Calculations on an O vacancy near the interface of SiO2 on the polar faces of 4H-SiC (5.2 Å into the amorphous SiO2 from interface 1, the Si face, (0001), of 4H-SiC against SiO2, total charge +1, reaction: Si-H-Si → Si-Si + H on a nearby anion) with HSE06 + transition-state theory with a kT/h prefactor (remark: one path at one site in one model; not checked against measurements) yield a log10 of the zero-point-corrected forward rate per second (at 125 °C) of -17.2 and a log10 of the zero-point-corrected forward rate per second (at 400 °C) of -4.7.
Calculations on the band of the symmetric C-H stretch of CH3 bonded to Si (3 modes per cell) at the reacting site before the step O-SiMe3* + AlMe3 → O-AlMe2* + SiMe4 (earlier: SiMe3(NMe2) binds at O-H and loses NMe2 as HNMe2) on α-cristobalite SiO2(101) surface with 4.9 single silanol groups per nm² (cell covering 1.6 square nanometres) with rev-vdW-DF2 yield a mean length of the stretching bonds of 1.103 Å.
Calculations on 4H-SiC (P63mc) with O on 6.25% of the C sites (3.0×10²¹ cm⁻³) (periodic array of neutral dopants, site beside 4 Si (hexagonal), at the undoped r2SCAN lattice, site symmetry m, no spin-orbit coupling) with r2SCAN meta-GGA (remark: not checked against measurements; the structure may be peculiar to so small a cell; another form is close in energy, and other methods may prefer it; the conduction band edge is ill-defined) yield a shift on doping of the lowest level into which the conduction band edge splits of -2.505 eV, a spectral weight of the lowest level into which the conduction band edge splits of 9 %, a shift on doping of the second-lowest level into which the conduction band edge splits of -0.214 eV, a spectral weight of the second-lowest level into which the conduction band edge splits of 19 %, a shift on doping of the third-lowest level into which the conduction band edge splits of 0.104 eV and a spectral weight of the third-lowest level into which the conduction band edge splits of 44 %.
With LAK on r²SCAN geometries, we obtain for an O atom (bonded to 2 Ga and 1 Zn; 2.89 Å from the defect) at interstitial H (charge -1; as H on metal; nearest metals Ga at 1.6 Å, Ga at 2.5 Å, Zn at 2.7 Å, Ga at 2.8 Å and Zn at 3.0 Å) in amorphous Ga-Zn-O with Ga:Zn = 1:1 (remark: such values missed their lab check; a learned potential made the glass; usually not the lowest form at this charge; includes a lasting rearrangement of the glass) a quadrupole coupling C_Q of ¹⁷O of 4.97 MHz.
Calculations on Ti substituting for Al at the Σ11 (113)[1-10] symmetric tilt grain boundary of L1₂ Al3Sc (solute coverage of 0.9 nm⁻²) with r²SCAN + Landauer transport (remark: this method missed its lab check on pure metals' clean boundaries; the functionals differ widely on the added resistance; what a magnetic solute adds depends strongly on the functional; the functionals differ on the solute's moment; may not be converged) yield a specific resistance of one spin channel alone (spin up) of 3.12 fΩ m² and a specific resistance of one spin channel alone (spin down) of 3.35 fΩ m².
With DFT (PBEsol), we obtain for diffusion of interstitial argon in anatase TiO2 (path: the lowest for long-range travel, charge 0) (remark: a rival form or path lies close; not checked against measurements) a migration volume (positive if pressure raises the barrier) of 6.6 Å³, a slope of the migration barrier with tensile biaxial strain in the (001) plane of 22 meV/%, a slope of the migration barrier with tensile strain under uniaxial stress along [100] (minimum over orientations) of -115 meV/% and a slope of the migration barrier with tensile strain under uniaxial stress along [100] (maximum over orientations) of 133 meV/%.
Calculations on the nitrogen-zirconium pair (N(i)–Zr(Hf)) in monoclinic HfO2 (charge +2, spin 1/2, about C1 symmetry, nucleus: Zr with 7 O at 2.07 to 2.29 Å and 1 N at 2.40 Å, part of the defect, 2.4 Å from the atom with the most spin) with HSE06 hybrid DFT (remark: the isotropic part lacks core polarization) yield an axial ⁹¹Zr hyperfine coupling b (A∥ = a + 2b) of 0.56 MHz.
With rev-vdW-DF2, we obtain for CH3NCCH2* → CH2CNCH2* + H* on Al/Cu-terminated η2-CuAl(001) (axes b < c < a) (remark: the barrier may be too low, as DFT didn't follow the whole path) a C-H distance in the transition state (breaking bond) of 2.09 Å, a magnitude of the transition state's imaginary frequency (rigid slab) of 372 cm-1, a net Bader charge on the adsorbate in the transition state of -1.91 e and a zero-point correction to the forward barrier of -0.18 eV.
Calculations on Hf migration by the vacancy mechanism in TiB2 in P6/mmm (on Ti's site, paired with a vacancy of Ti, rich limits set by the pure elements or spontaneous vacancies, ignoring other compounds) with PBEsol on r²SCAN geometries (remark: the same calculation in r2SCAN missed its lab check; may not be converged with the cell's size; diffusion in real samples may be far faster) yield an activation energy of diffusion with equilibrium vacancies (Ti-rich) of 12.28 eV and an activation energy of diffusion with equilibrium vacancies (B-rich) of 8.89 eV.
Calculations on the transition state for hydrolysis of the Y-O bond of the Y(OH)2(H2O)-OY(OH)2(H2O) cluster model of Y2O3 in water (3 further explicit waters, in pure water, hydrolysis; at this point: Y-O breaks) with ωB97M-V/SMD//B3LYP-D4 yield a Y-O Wiberg bond order (bond to the leaving group) of 0.09.
Calculations on a regular O atom (as a self-trapping site) near the interface of amorphous Al2O3 on amorphous InGaZn4O7 (site with 1 In and 2 Zn neighbors in amorphous InGaZn4O7, 5.6 Å away from interface 1) with HSE06 hybrid DFT (remark: one site in one model; the glass itself may hold the carrier; this method missed its lab check) yield a vertical level above valence band of amorphous InGaZn4O7 (charge +1 to 0) of 0.85 eV, a relaxation energy after the vertical transition (charge +1 to 0) of 0.67 eV and a mass-weighted displacement ΔQ between the charge states (+1/0) of 2.9 amu^½ Å.
With r²SCAN+rVV10, we obtain for the band of the bend of OH bonded to two Zn (mixed with the twist of SiH2 bonded to two O; the higher in wavenumber of 2 such; one mode per cell) at the reacting site after the step O-H* + O-SiH2(NEt2)* → (O)2SiH2* + HNEt2 (earlier: SiH2(NEt2)2 binds at O-H and loses NEt2 as HNEt2) on amorphous InGaZnO4 with 6.9 OH/nm² (cell covering 1.2 square nanometres) (remark: not checked against measurements; one small patch, and a learned potential made the glass; the product may have lower forms) an infrared intensity (per cell, field normal to the surface) of 6.0 km/mol.
With r2SCAN meta-GGA, we obtain for a Zn atom (neighbours O at 1.83, 1.84 and 1.93 Å; nearest metal Zn at 3.13 Å; 2.41 Å from the defect) at an O vacancy (charge +2; the missing O was bonded to 1 In and 3 Zn; nearest metals Zn at 1.9 Å, Zn at 2.3 Å, Zn at 2.4 Å, In at 2.5 Å and In at 3.3 Å) in amorphous In-Zn oxide (In:Zn = 2:1) (remark: such values missed their lab check; a learned potential made the glass) a quadrupole coupling C_Q of ⁶⁷Zn of 60.0 MHz and a field-gradient asymmetry η of 0.38.
With LC-ωPBE-D3(BJ)/SMD//B3LYP-D4, we obtain for H3PO4-assisted hydrolysis of the Si-O bond of Si(C3H7)(OH)2-OSiH3 in water (cluster model of a low-k film or silane monolayer) (3 extra explicit H2O, [etchant] = 1 M, associative pathway) (remark: this method missed its lab check) a Gibbs energy of the product complex relative to the separated reactants (25 °C) of 31.0 kJ/mol.
With r²SCAN-D4//rev-vdW-DF2, we obtain for Fe2(CO)6(Se2)(cr) (molecular crystal, sp. gr. P-1, Z(primitive) = 2) (remark: the same calculation in rev-vdW-DF2 missed its lab check on differences between like compounds) a static sublimation energy (no vibrations) of 91.1 kJ/mol, a sublimation enthalpy at 298 K of 86.4 kJ/mol and a D4 dispersion part of the static sublimation energy of 57.6 kJ/mol.
With r²SCAN+rVV10, we obtain for the reaction Cu(PEt3)* + PEt3(g) → Cu(PEt3)2* at a top Cu atom (originally bonded to 4 Cl) on (001) surface of CuCl2 (simulation cell with a 1.67 nm² cross-section parallel to the surface) (remark: not checked against measurements; a lower magnetic state may exist; a state may be metastable; a structure isn't fully relaxed; another spin state is close in energy; includes a change of distant moments; its electronic state is in doubt) a reaction energy of the ligand's uptake of -1.20 eV.